| Crystal | System | Theory | Remark | Result |
|---|---|---|---|---|
| V_O–N complex near the a-ZrO2/a-Al2O3 interface | 0.1 Å into the amorphous Al2O3 from interface 1 | HSE06 | one site in one model; a metastable level; the defect moves or rebonds away from this site; includes a wider rearrangement of the stack; its depth differs with its charge; this method missed its lab check | trap energy E_T − E_V for the +3/+2 transition, with respect to the a-ZrO2 valence band 1.84 eV; trap energy E_T − E_V for the +2/+1 transition, with respect to the a-ZrO2 valence band 1.56 eV |
| an O vacancy near the interface of amorphous ZrO2 on amorphous SiO2 | 4.7 Å into the amorphous ZrO2 from interface 2, at a site bonded to 2 Zr | r2SCAN | one site in one model; the glass itself may hold the carrier; includes a wider rearrangement of the stack; not converged with the cell's size; an unsure charge correction; a lower structure may be missing; the same calculation in HSE06 missed its lab check | trap energy E_T − E_V for the +2/0 transition, with respect to the a-ZrO2 valence band 3.69 eV |